Relaxed structures from a DFT study of Mg on Si's site at the Si core of the Frank partial of vacancy type in SiC (P63mc)

They can include metastable forms and reference structures, such as a clean host or a free molecule. Learned potentials proposed many of the starting structures, and made any amorphous part.

The defect in the dipole's cell (C360MgSi359, charge -2), relaxed in r2SCAN:
720
Lattice="15.9459 -19.0004 0.0069 16.0182 19.0004 0.1043 0 0 12.3107" pbc="T T T"
C 15.936 -9.072 0.031
Si 19.472 -8.437 0.045
C 14.195 -6.484 0.045
Si 24.801 -8.03 0.065
C 19.477 -6.552 0.061
Si 15.98 -5.929 0.059
Si 21.233 -5.871 0.068
C 16.026 -4.059 0.086
C 21.239 -4.015 0.081
C 10.708 -3.704 0.061
Si 17.79 -3.439 0.086
Si 12.548 -3.334 0.09
Si 22.975 -3.337 0.095
Si 28.195 -2.307 0.093
C 17.86 -1.567 0.108
C 23.072 -1.483 0.133
Si 16.125 -0.934 0.126
Si 21.307 -0.93 0.114
C 16.113 0.931 0.144
C 21.236 0.904 0.104
Si 19.518 1.545 0.113
C 8.987 2.865 0.115
C 24.694 3.143 0.117
C 14.291 3.411 0.141
C 19.493 3.418 0.106
Si 10.732 3.748 0.143
Si 21.261 3.971 0.099
Si 16.033 4.056 0.123
C 10.688 5.606 0.108
Si 7.117 5.747 0.065
C 16.011 5.93 0.105
Si 12.458 6.377 0.108
Si 17.775 6.567 0.096
C 7.128 7.655 0.064
C 12.468 8.255 0.092
C 17.77 8.46 0.084
Si 10.661 8.688 0.085
Si 15.994 9.077 0.085
C 10.664 10.568 0.07
C 12.688 -1.508 0.164
Si 10.979 -0.868 0.219
C 28.165 -0.389 0.203
Si 14.383 1.551 0.176
C 11.04 0.921 0.276
Si 24.326 1.361 0.327
Si 9.22 1.025 0.389
Si 6.352 0.23 1.226
C 7.999 -3.316 1.408
Si 4.458 -2.307 1.428
C 4.496 -0.358 1.356
C 16.785 -16.756 1.488
C 18.619 -14.201 1.527
C 13.235 -14.034 1.521
Si 15.029 -13.491 1.525
C 15.045 -11.567 1.548
C 9.731 -11.079 1.534
Si 13.288 -10.818 1.544
C 7.946 -8.382 1.509
Si 11.515 -8.143 1.543
C 6.167 -5.674 1.482
Si 7.971 -5.223 1.466
C 2.635 -2.905 1.461
Si 0.796 0.316 1.458
C 6.349 2.286 1.481
Si 2.659 2.874 1.48
Si 20.405 -13.519 1.55
C 20.403 -11.588 1.574
Si 18.607 -10.999 1.563
C 18.598 -9.098 1.579
C 13.268 -8.923 1.558
C 23.927 -8.746 1.603
Si 16.829 -8.457 1.575
Si 22.12 -8.306 1.595
C 16.842 -6.568 1.595
C 22.118 -6.442 1.605
C 11.52 -6.26 1.556
Si 18.608 -5.939 1.603
Si 13.339 -5.829 1.586
Si 23.871 -5.716 1.612
C 18.638 -4.069 1.622
C 13.395 -3.98 1.625
C 23.845 -3.907 1.62
Si 15.18 -3.416 1.63
Si 20.389 -3.41 1.625
Si 9.817 -3.009 1.603
Si 25.49 -2.964 1.61
C 29.133 -2.972 1.618
C 20.459 -1.555 1.649
Si 24.209 -1.098 1.619
C 30.933 -0.315 1.595
C 25.309 0.433 1.613
Si 27.238 0.485 1.601
Si 22.195 1.509 1.616
C 27.374 2.518 1.607
Si 29.184 3.016 1.605
Si 8.036 3.308 1.628
C 22.096 3.369 1.643
Si 18.648 4.049 1.65
C 8.029 5.219 1.615
C 23.933 5.672 1.637
C 13.371 5.841 1.649
C 18.643 5.927 1.635
Si 25.758 6.021 1.634
Si 9.777 6.1 1.64
Si 15.127 6.536 1.642
Si 20.423 6.496 1.63
C 9.799 7.983 1.626
Si 7.984 8.377 1.605
C 15.124 8.421 1.627
C 20.421 8.385 1.619
Si 23.995 8.726 1.623
Si 13.33 8.945 1.627
Si 18.66 9.071 1.62
C 13.32 10.842 1.613
C 18.645 10.971 1.609
Si 11.511 11.311 1.606
Si 22.204 11.415 1.606
Si 16.861 11.629 1.609
C 11.497 13.226 1.598
C 16.848 13.549 1.597
Si 13.23 14.086 1.608
Si 18.642 14.171 1.587
Si 14.983 16.746 1.591
C 15.271 -1.553 1.666
Si 13.547 -0.913 1.699
Si 18.716 -0.937 1.652
C 13.563 0.928 1.728
C 18.682 0.927 1.657
Si 16.954 1.562 1.676
C 11.677 3.323 1.692
C 16.895 3.438 1.661
Si 23.884 3.827 1.651
Si 13.409 3.991 1.677
C 9.949 -1.177 1.788
Si 11.825 1.508 1.789
C 8.763 -0.068 2.038
C 7.284 -0.56 2.608
Si 7.181 -2.51 2.902
Si 3.569 0.303 2.933
C 14.051 -16.694 3.039
Si 15.873 -16.103 3.035
Si 8.849 -7.846 3.047
C 8.834 -5.946 3.023
Si 5.315 -4.948 3.014
C 5.35 -3.004 2.976
C 1.735 -0.328 2.981
C 3.589 2.236 3.01
Si 5.402 2.907 3.03
C 15.917 -14.172 3.061
Si 17.712 -13.559 3.07
Si 12.388 -13.294 3.063
C 17.719 -11.637 3.097
C 12.389 -11.374 3.08
Si 15.943 -10.97 3.091
Si 21.265 -10.886 3.122
Si 10.64 -10.562 3.073
C 15.936 -9.072 3.108
C 21.253 -8.999 3.129
C 10.604 -8.668 3.078
Si 14.179 -8.363 3.102
Si 19.474 -8.436 3.123
Si 24.802 -8.04 3.147
C 14.195 -6.484 3.123
C 19.48 -6.549 3.139
C 24.805 -6.175 3.149
Si 15.981 -5.929 3.136
Si 21.237 -5.867 3.145
Si 10.661 -5.568 3.095
Si 26.525 -5.253 3.148
C 10.708 -3.704 3.138
C 26.494 -3.328 3.149
Si 28.179 -2.331 3.143
Si 29.978 0.344 3.13
Si 26.56 3.322 3.149
C 5.384 4.871 3.082
Si 7.117 5.747 3.142
C 7.129 7.654 3.142
C 10.667 10.564 3.148
C 21.306 10.847 3.147
Si 19.541 11.584 3.145
C 14.157 13.479 3.145
C 19.533 13.504 3.128
Si 15.935 14.182 3.137
C 15.919 16.107 3.127
Si 17.735 16.747 3.105
C 16.026 -4.059 3.164
C 21.25 -4.005 3.157
Si 17.791 -3.437 3.165
Si 12.547 -3.333 3.167
Si 22.993 -3.318 3.154
C 17.86 -1.566 3.188
C 12.687 -1.508 3.241
C 23.152 -1.43 3.161
Si 16.127 -0.934 3.205
Si 21.355 -0.906 3.17
C 28.1 -0.274 3.161
C 16.121 0.931 3.221
C 21.281 0.915 3.176
Si 24.494 1.256 3.21
Si 19.552 1.541 3.19
C 8.987 2.866 3.192
C 24.729 3.106 3.159
C 14.292 3.411 3.218
C 19.495 3.417 3.187
Si 10.732 3.747 3.221
Si 21.261 3.972 3.184
Si 16.034 4.055 3.2
C 26.612 5.262 3.164
C 10.688 5.605 3.186
C 21.279 5.845 3.173
C 16.011 5.929 3.182
Si 23.077 6.335 3.169
Si 12.459 6.376 3.185
Si 17.775 6.566 3.173
C 23.076 8.213 3.163
C 12.47 8.252 3.169
C 17.771 8.459 3.161
Si 10.663 8.685 3.163
Si 21.323 8.954 3.158
Si 15.995 9.075 3.163
C 15.979 10.975 3.151
Si 14.179 11.549 3.152
Si 10.978 -0.868 3.297
Si 14.388 1.551 3.254
C 11.04 0.921 3.354
Si 9.22 1.025 3.467
Si 6.354 0.23 4.304
C 4.5 -0.358 4.434
Si 7.971 -5.223 4.544
C 7.999 -3.316 4.486
C 2.638 -2.906 4.538
Si 4.461 -2.307 4.506
Si 0.797 0.318 4.532
C 16.789 -16.755 4.568
C 18.62 -14.201 4.605
C 13.241 -14.031 4.6
Si 15.034 -13.489 4.605
Si 20.405 -13.519 4.628
C 15.046 -11.567 4.627
C 9.734 -11.089 4.607
Si 18.608 -10.998 4.641
Si 13.289 -10.819 4.622
C 13.268 -8.924 4.635
C 7.948 -8.38 4.586
Si 11.516 -8.141 4.621
C 11.52 -6.258 4.634
C 6.167 -5.674 4.56
C 6.349 2.286 4.559
Si 2.663 2.875 4.559
C 20.403 -11.589 4.653
C 18.598 -9.098 4.657
C 23.926 -8.75 4.683
Si 16.83 -8.457 4.653
Si 22.12 -8.307 4.673
C 16.843 -6.567 4.673
C 22.119 -6.441 4.682
Si 18.61 -5.936 4.68
Si 13.339 -5.829 4.664
Si 23.87 -5.71 4.686
C 18.644 -4.065 4.698
C 13.395 -3.979 4.702
C 23.845 -3.894 4.69
Si 15.179 -3.416 4.707
Si 20.398 -3.402 4.697
Si 9.817 -3.009 4.681
Si 25.493 -2.96 4.689
C 29.124 -2.945 4.681
C 15.268 -1.553 4.742
C 20.488 -1.544 4.71
Si 24.234 -1.072 4.691
Si 18.733 -0.936 4.721
C 30.916 -0.313 4.664
C 25.363 0.443 4.682
Si 27.238 0.521 4.681
C 18.699 0.927 4.734
Si 22.274 1.472 4.724
C 27.386 2.53 4.691
Si 29.196 3.025 4.689
Si 8.036 3.308 4.706
C 22.115 3.343 4.713
C 16.895 3.438 4.739
Si 23.9 3.796 4.699
Si 18.646 4.048 4.724
C 8.029 5.219 4.694
C 23.941 5.654 4.7
C 13.372 5.841 4.727
C 18.641 5.927 4.713
Si 25.764 6.005 4.703
Si 9.778 6.099 4.718
Si 15.128 6.535 4.719
Si 20.419 6.503 4.705
C 9.8 7.982 4.704
Si 7.984 8.375 4.684
C 15.125 8.42 4.705
C 20.418 8.389 4.697
Si 23.997 8.728 4.699
Si 13.331 8.941 4.705
Si 18.658 9.073 4.698
C 13.321 10.836 4.691
C 18.645 10.972 4.686
Si 11.514 11.304 4.687
Si 22.204 11.415 4.684
Si 16.862 11.628 4.687
C 11.5 13.217 4.681
C 16.85 13.547 4.675
Si 13.227 14.086 4.679
Si 18.643 14.17 4.665
Si 14.983 16.75 4.663
Si 13.545 -0.913 4.776
C 13.563 0.928 4.803
Si 16.965 1.561 4.752
C 11.677 3.323 4.77
Si 13.41 3.99 4.754
C 9.949 -1.177 4.866
Si 11.825 1.509 4.866
C 8.763 -0.068 5.116
C 7.284 -0.56 5.687
Si 7.181 -2.51 5.981
Si 3.569 0.303 6.008
C 14.051 -16.694 6.12
Si 15.873 -16.103 6.116
C 15.917 -14.173 6.14
Si 17.711 -13.559 6.149
Si 12.386 -13.295 6.143
Si 10.64 -10.562 6.147
Si 8.849 -7.846 6.125
C 8.834 -5.946 6.101
Si 5.315 -4.948 6.092
C 5.35 -3.004 6.054
C 1.735 -0.328 6.054
Si 24.5 1.255 6.147
C 3.589 2.236 6.089
Si 5.402 2.907 6.109
C 17.719 -11.637 6.174
C 12.388 -11.375 6.158
Si 15.943 -10.97 6.17
Si 21.265 -10.886 6.2
C 15.936 -9.072 6.186
C 21.253 -8.999 6.206
C 10.604 -8.668 6.153
Si 14.179 -8.363 6.18
Si 19.474 -8.436 6.201
Si 24.802 -8.04 6.223
C 14.195 -6.484 6.2
C 19.48 -6.549 6.217
C 24.805 -6.174 6.222
Si 15.981 -5.929 6.213
Si 21.237 -5.867 6.221
Si 10.661 -5.568 6.173
Si 26.525 -5.254 6.228
C 16.026 -4.059 6.24
C 21.25 -4.005 6.232
C 10.708 -3.704 6.216
Si 17.791 -3.437 6.238
Si 12.547 -3.333 6.245
Si 22.993 -3.318 6.227
C 26.494 -3.328 6.227
Si 28.178 -2.331 6.22
C 23.152 -1.43 6.228
Si 21.356 -0.906 6.249
C 28.097 -0.274 6.196
Si 29.977 0.344 6.21
C 24.724 3.103 6.236
Si 26.559 3.32 6.239
Si 21.259 3.975 6.242
C 5.384 4.871 6.16
C 26.61 5.26 6.24
Si 7.117 5.747 6.221
C 21.278 5.847 6.24
Si 23.077 6.335 6.231
C 7.129 7.654 6.221
C 23.076 8.212 6.234
C 12.47 8.252 6.248
C 17.771 8.459 6.239
Si 10.663 8.685 6.241
Si 21.323 8.954 6.233
Si 15.995 9.075 6.241
C 10.667 10.564 6.228
C 21.306 10.846 6.225
C 15.979 10.975 6.228
Si 14.179 11.549 6.226
Si 19.541 11.584 6.222
C 14.157 13.479 6.215
C 19.533 13.504 6.207
Si 15.935 14.182 6.211
C 15.919 16.107 6.197
Si 17.735 16.747 6.18
C 17.86 -1.566 6.254
C 12.687 -1.508 6.319
Si 16.126 -0.934 6.276
C 16.119 0.931 6.293
C 21.282 0.917 6.273
Si 19.551 1.543 6.273
Si 14.387 1.551 6.329
C 8.987 2.866 6.27
C 14.292 3.411 6.295
C 19.494 3.418 6.261
Si 10.732 3.747 6.298
Si 16.034 4.055 6.277
C 10.688 5.605 6.264
C 16.011 5.929 6.26
Si 12.459 6.376 6.263
Si 17.775 6.566 6.25
Si 10.978 -0.867 6.374
C 11.04 0.921 6.431
Si 9.22 1.025 6.544
Si 6.352 0.23 7.382
C 4.496 -0.358 7.513
C 16.784 -16.757 7.649
C 6.167 -5.674 7.638
Si 7.971 -5.223 7.622
C 7.999 -3.316 7.564
C 2.635 -2.906 7.616
Si 4.459 -2.307 7.584
Si 0.795 0.316 7.606
C 6.349 2.286 7.638
Si 2.659 2.874 7.638
C 18.619 -14.202 7.683
C 13.235 -14.035 7.679
Si 15.029 -13.492 7.684
Si 20.405 -13.519 7.707
C 15.044 -11.568 7.705
C 20.403 -11.588 7.731
C 9.731 -11.08 7.68
Si 18.607 -10.999 7.719
Si 13.287 -10.819 7.7
C 18.598 -9.098 7.734
C 13.267 -8.924 7.712
Si 16.829 -8.457 7.73
C 7.946 -8.382 7.664
Si 22.119 -8.306 7.75
Si 11.515 -8.143 7.699
C 16.842 -6.568 7.75
C 11.52 -6.26 7.712
Si 13.339 -5.829 7.741
C 29.133 -2.972 7.743
C 30.932 -0.315 7.731
Si 18.642 14.171 7.743
Si 14.983 16.746 7.736
C 23.927 -8.746 7.762
C 22.118 -6.442 7.759
Si 18.608 -5.939 7.757
Si 23.87 -5.715 7.759
C 18.638 -4.069 7.774
C 13.395 -3.98 7.779
C 23.845 -3.906 7.761
Si 15.18 -3.416 7.783
Si 20.388 -3.41 7.769
Si 9.817 -3.009 7.758
Si 25.491 -2.965 7.768
C 15.271 -1.552 7.818
C 20.458 -1.554 7.77
Si 24.207 -1.101 7.767
Si 18.714 -0.937 7.79
C 25.297 0.436 7.759
Si 27.233 0.486 7.762
C 18.68 0.927 7.809
Si 22.17 1.516 7.837
Si 16.952 1.562 7.827
C 27.372 2.517 7.775
Si 29.183 3.015 7.772
Si 8.036 3.308 7.785
C 11.677 3.323 7.848
C 16.894 3.439 7.816
C 22.09 3.373 7.785
Si 23.881 3.825 7.751
Si 13.409 3.991 7.832
Si 18.647 4.05 7.8
C 8.029 5.219 7.772
C 23.932 5.67 7.764
C 13.371 5.842 7.805
C 18.643 5.928 7.79
Si 25.757 6.02 7.774
Si 9.777 6.1 7.796
Si 15.127 6.536 7.797
Si 20.422 6.497 7.782
C 9.799 7.983 7.782
Si 7.984 8.377 7.762
C 15.124 8.421 7.783
C 20.421 8.385 7.775
Si 23.995 8.726 7.774
Si 13.33 8.945 7.783
Si 18.66 9.072 7.775
C 13.32 10.842 7.769
C 18.645 10.971 7.764
Si 11.511 11.311 7.768
Si 22.204 11.415 7.762
Si 16.861 11.629 7.764
C 11.497 13.226 7.764
C 16.848 13.549 7.752
Si 13.23 14.086 7.751
C 9.949 -1.177 7.944
Si 13.546 -0.913 7.853
C 13.562 0.928 7.88
Si 11.825 1.508 7.943
C 8.763 -0.068 8.194
C 7.284 -0.56 8.764
C 5.349 -3.004 9.132
Si 7.181 -2.51 9.058
C 1.727 -0.329 9.135
Si 3.563 0.302 9.088
Si 24.315 1.36 9.058
C 14.027 -16.706 9.201
Si 15.855 -16.111 9.196
C 15.912 -14.176 9.218
Si 17.708 -13.562 9.226
Si 12.377 -13.293 9.221
C 12.386 -11.372 9.235
Si 15.942 -10.97 9.247
Si 10.637 -10.565 9.226
C 10.602 -8.67 9.232
Si 8.848 -7.847 9.203
C 8.834 -5.946 9.179
Si 5.314 -4.948 9.17
C 28.163 -0.389 9.153
C 3.587 2.236 9.167
Si 5.401 2.907 9.187
C 5.384 4.871 9.238
C 17.718 -11.639 9.252
Si 21.265 -10.884 9.279
C 15.936 -9.072 9.263
C 21.254 -8.995 9.286
Si 14.178 -8.363 9.257
Si 19.472 -8.437 9.279
Si 24.801 -8.03 9.305
C 19.477 -6.552 9.295
C 14.195 -6.484 9.278
C 24.803 -6.16 9.305
Si 15.98 -5.929 9.291
Si 21.233 -5.871 9.298
Si 10.661 -5.569 9.25
Si 26.521 -5.233 9.312
C 16.026 -4.059 9.318
C 21.238 -4.014 9.308
C 10.708 -3.704 9.294
Si 17.79 -3.439 9.317
Si 12.548 -3.333 9.322
Si 22.975 -3.336 9.288
C 26.488 -3.296 9.312
Si 28.195 -2.308 9.27
C 17.86 -1.566 9.335
C 23.071 -1.481 9.259
Si 21.305 -0.931 9.304
Si 29.945 0.311 9.27
C 21.226 0.904 9.343
C 8.987 2.865 9.348
C 24.691 3.139 9.279
C 19.491 3.419 9.342
Si 26.538 3.352 9.313
Si 21.258 3.975 9.33
C 26.592 5.284 9.302
C 10.688 5.606 9.342
Si 7.117 5.747 9.298
C 21.279 5.842 9.327
C 16.011 5.93 9.337
Si 23.079 6.326 9.315
Si 12.458 6.377 9.341
Si 17.775 6.567 9.328
C 7.128 7.655 9.298
C 23.078 8.206 9.315
C 12.468 8.255 9.325
C 17.77 8.46 9.317
Si 10.661 8.688 9.319
Si 21.324 8.952 9.312
Si 15.994 9.077 9.318
C 10.664 10.568 9.305
C 21.306 10.845 9.302
C 15.977 10.977 9.306
Si 14.177 11.556 9.306
Si 19.541 11.583 9.3
C 14.154 13.488 9.297
C 19.532 13.504 9.284
Si 15.933 14.185 9.29
C 15.914 16.108 9.277
Si 17.73 16.748 9.259
C 12.688 -1.508 9.396
Si 16.125 -0.934 9.356
C 16.113 0.931 9.372
Si 19.511 1.546 9.35
Si 14.383 1.551 9.406
C 14.291 3.411 9.373
Si 10.732 3.748 9.376
Si 16.033 4.056 9.355
Si 10.978 -0.867 9.452
C 11.04 0.921 9.509
Si 9.22 1.025 9.622
Si 6.352 0.23 10.459
C 7.999 -3.317 10.641
C 4.496 -0.358 10.59
C 16.78 -16.759 10.724
C 7.946 -8.383 10.742
C 6.167 -5.674 10.715
Si 7.971 -5.223 10.7
C 2.634 -2.906 10.694
Si 4.457 -2.307 10.661
Si 0.779 0.314 10.687
C 6.349 2.286 10.715
Si 2.656 2.872 10.714
C 18.617 -14.203 10.761
C 13.24 -14.02 10.755
Si 15.028 -13.487 10.76
Si 20.403 -13.52 10.784
C 15.047 -11.563 10.782
C 20.402 -11.589 10.808
C 9.727 -11.088 10.763
Si 18.606 -11 10.797
Si 13.287 -10.819 10.777
C 18.597 -9.1 10.812
C 13.267 -8.923 10.79
C 23.927 -8.745 10.838
Si 16.828 -8.458 10.808
Si 22.124 -8.297 10.828
Si 11.515 -8.143 10.776
C 16.841 -6.568 10.828
C 22.126 -6.425 10.837
C 11.52 -6.26 10.789
Si 18.607 -5.94 10.835
Si 13.339 -5.829 10.819
Si 23.88 -5.676 10.841
C 23.857 -3.838 10.846
Si 9.817 -3.009 10.836
C 29.121 -2.94 10.836
Si 25.498 -2.849 10.845
C 30.902 -0.321 10.819
Mg 27.231 0.514 10.836
C 27.313 2.686 10.848
Si 29.14 3.026 10.845
C 8.029 5.219 10.849
Si 7.983 8.378 10.839
C 13.32 10.843 10.847
C 18.645 10.972 10.842
Si 11.512 11.314 10.842
Si 22.204 11.414 10.839
Si 16.861 11.631 10.842
C 11.498 13.227 10.837
C 16.847 13.55 10.83
Si 13.224 14.103 10.835
Si 18.641 14.171 10.82
Si 14.974 16.749 10.819
C 18.637 -4.069 10.853
C 13.395 -3.98 10.857
Si 15.18 -3.416 10.862
Si 20.389 -3.413 10.852
C 15.271 -1.552 10.897
C 20.464 -1.554 10.865
Si 23.934 -1.044 10.851
Si 13.547 -0.913 10.931
Si 18.713 -0.939 10.877
C 23.946 0.782 10.851
C 18.666 0.925 10.89
Si 22.108 1.447 10.875
Si 16.943 1.561 10.908
Si 8.035 3.308 10.862
C 11.677 3.323 10.925
C 22.104 3.311 10.868
C 16.892 3.439 10.894
Si 23.888 3.783 10.856
Si 13.409 3.991 10.91
Si 18.643 4.052 10.881
C 23.929 5.641 10.856
C 13.371 5.842 10.883
C 18.642 5.929 10.869
Si 25.753 6.009 10.859
Si 9.777 6.1 10.873
Si 15.127 6.537 10.875
Si 20.421 6.501 10.862
C 9.798 7.984 10.859
C 15.124 8.422 10.86
C 20.42 8.387 10.853
Si 23.995 8.724 10.854
Si 13.33 8.946 10.861
Si 18.659 9.073 10.853
C 9.949 -1.177 11.021
C 13.562 0.929 10.959
Si 11.825 1.509 11.021
C 8.763 -0.068 11.271
C 7.284 -0.56 11.841
Si 7.181 -2.51 12.135
Si 5.314 -4.948 12.247
C 5.349 -3.004 12.209
C 1.726 -0.329 12.211
Si 3.563 0.302 12.164
C 3.587 2.236 12.243
C 14.027 -16.705 12.269
Si 15.855 -16.111 12.266
C 15.913 -14.176 12.294
Si 17.708 -13.562 12.303
Si 12.378 -13.292 12.296
C 17.718 -11.639 12.33
C 12.387 -11.372 12.313
Si 15.943 -10.969 12.325
Si 10.637 -10.565 12.305
C 10.602 -8.67 12.309
Si 14.178 -8.363 12.335
Si 8.848 -7.847 12.28
C 8.834 -5.946 12.256
Si 10.661 -5.569 12.328
Si 5.401 2.907 12.263
C 5.384 4.871 12.315
Si 17.73 16.748 12.337
Si 21.265 -10.884 12.354
C 21.254 -8.995 12.36
C 24.803 -6.16 12.377
Si 26.521 -5.233 12.375
C 26.488 -3.296 12.375
Si 29.945 0.311 12.381
Si 26.54 3.354 12.387
C 26.593 5.285 12.413
C 21.28 5.84 12.397
Si 23.08 6.326 12.397
C 23.078 8.206 12.393
Si 21.325 8.952 12.39
C 21.306 10.845 12.38
C 15.977 10.977 12.384
Si 14.177 11.556 12.383
Si 19.541 11.583 12.378
C 14.154 13.488 12.374
C 19.532 13.504 12.362
Si 15.933 14.185 12.368
C 15.914 16.108 12.357
